compound	symmetry	case	method	remark	result
CoNiGeSi	#31	-	PBEsol	doubtful	near-Fermi-level density of states (DOS, window half-width ≈ 0.2 eV) 0.334 states/eV per atom
Pd4Se	P-421c	-3% biaxial strain in the (001) plane	WC	-	near-Fermi-level density of states (DOS, window half-width ≈ 0.2 eV) 0.465 states/eV per atom
Pt6InGe	#121	-	rev-vdW-DF2	-	near-Fermi-level density of states (DOS, window half-width ≈ 0.2 eV) 0.511 states/eV per atom
FeSi2	#123	+1% uniaxial strain along [001]	HSEsol	-	near-Fermi-level density of states (DOS, window half-width ≈ 0.2 eV) 0.303 states/eV per atom; avg. Fermi velocity v_F 3.102 10⁵ m/s; energy relative to the unstrained structure 1.723 meV per atom; uniaxial tensile stress (negative in compression) 4.884 GPa
In2Au2Ag	#164	-	PBEsol	-	near-Fermi-level density of states (DOS, window half-width ≈ 0.2 eV) 0.262 states/eV per atom; direction-averaged ω_p 6.237 eV; ħω_p,ab 6.426 eV; Drude plasma energy ħω_p along the c axis 5.843 eV; direction-averaged resistivity scaling figure of merit (ρ_0λ) 14.77 10⁻¹⁶ Ω m²; resistivity–mean free path product in the basal plane 13.93 10⁻¹⁶ Ω m²
AuSnIn2	Pm	on the lattice of AuAgIn2	r²SCAN	-	near-Fermi-level density of states (DOS, window half-width ≈ 0.2 eV) 0.338 states/eV per atom; avg. Fermi velocity v_F 10.92 10⁵ m/s; direction-averaged ω_p 8.461 eV; direction-averaged resistivity scaling figure of merit (ρ_0λ) 8.768 10⁻¹⁶ Ω m²
BaAgSi3	#107	-	r²SCAN+SOC	-	near-Fermi-level density of states (DOS, window half-width ≈ 0.2 eV) 0.214 states/eV per atom
LaTi2Si2C	#123	on the lattice of LaV2Si2C	BEEF-vdW	-	near-Fermi-level density of states (DOS, window half-width ≈ 0.2 eV) 0.415 states/eV per atom
Sn2TaSe4Te2	P3m1	-	LDA	-	near-Fermi-level density of states (DOS, window half-width ≈ 0.2 eV) 0.406 states/eV per atom
CrMn2Si	#225	on the lattice of WMn2Si	PBEsol	-	near-Fermi-level density of states (DOS, window half-width ≈ 0.2 eV) 0.995 states/eV per atom; avg. Fermi velocity v_F 1.866 10⁵ m/s; spin polarisation near the Fermi level -54.29 %; largest local spin magnetic moment μ_spin 0.504 μB
TiNbCo6	#123	-	PBEsol+SOC	-	near-Fermi-level density of states (DOS, window half-width ≈ 0.2 eV) 1.177 states/eV per atom; largest local spin magnetic moment μ_spin 1.222 μB; magnitude of the largest atomic orbital magnetic moment 0.060 μB
Zr4GaC2P	#187	-	r²SCAN	-	near-Fermi-level density of states (DOS, window half-width ≈ 0.2 eV) 0.355 states/eV per atom
Hf4C3N	#123	-	vdW-DF-cx	-	near-Fermi-level density of states (DOS, window half-width ≈ 0.2 eV) 0.183 states/eV per atom
BaRh2GeAs	#107	+3% biaxial strain in the (001) plane	vdW-DF2	-	near-Fermi-level density of states (DOS, window half-width ≈ 0.2 eV) 0.792 states/eV per atom; energy relative to the unstrained structure 11.41 meV per atom; mean in-plane stress (negative in compression) 2.119 GPa
Ba2YZrO6	#12	-	MS-B86bl	-	near-Fermi-level density of states (DOS, window half-width ≈ 0.2 eV) 1.022 states/eV per atom
Mo2PtRh	#139	-	optPBE-vdW	-	near-Fermi-level density of states (DOS, window half-width ≈ 0.2 eV) 0.786 states/eV per atom; avg. Fermi velocity v_F 4.706 10⁵ m/s
BaGa3Al	I4mm	-	HSE06	-	near-Fermi-level density of states (DOS, window half-width ≈ 0.2 eV) 0.234 states/eV per atom
MnCo	#51	-	optB88-vdW	-	near-Fermi-level density of states (DOS, window half-width ≈ 0.2 eV) 1.031 states/eV per atom; avg. Fermi velocity v_F 2.739 10⁵ m/s
ZnYScAl	#216	-	WC	-	near-Fermi-level density of states (DOS, window half-width ≈ 0.2 eV) 0.639 states/eV per atom; avg. Fermi velocity v_F 3.427 10⁵ m/s
Mg2ScPd3	P4/mmm	-	PBEsol	-	near-Fermi-level density of states (DOS, window half-width ≈ 0.2 eV) 0.468 states/eV per atom; C11 115.9 GPa; C12 100.8 GPa; C13 114.2 GPa; C33 84.69 GPa; C44 51.37 GPa
Ag3Te2	#164	-	PBEsol	-	near-Fermi-level density of states (DOS, window half-width ≈ 0.2 eV) 0.389 states/eV per atom; G_Hill 13.07 GPa; isotropic Young's modulus in the Voigt–Reuss–Hill (VRH) scheme 36.83 GPa; C11 77.76 GPa; C12 62.52 GPa; C13 58.13 GPa
HfTaCd	#129	on the lattice of HfTaAg	r²SCAN	-	near-Fermi-level density of states (DOS, window half-width ≈ 0.2 eV) 0.633 states/eV per atom; direction-averaged ω_p 4.177 eV; ħω_p,ab 4.731 eV; Drude plasma energy ħω_p along the c axis 2.755 eV; direction-averaged resistivity scaling figure of merit (ρ_0λ) 13.51 10⁻¹⁶ Ω m²; resistivity–mean free path product in the basal plane 10.85 10⁻¹⁶ Ω m²
Cu3O	#162	-	LDA (VWN)	-	near-Fermi-level density of states (DOS, window half-width ≈ 0.2 eV) 0.232 states/eV per atom
TaPd2Al	#123	-	MS0	-	near-Fermi-level density of states (DOS, window half-width ≈ 0.2 eV) 0.599 states/eV per atom; avg. Fermi velocity v_F 5.390 10⁵ m/s